Calculated properties

MnNbS4 (C2/m) by r²SCAN+rVV10 -> real relative permittivity (n² − k²) at 633 nm 7.7, ε2 at 633 nm 13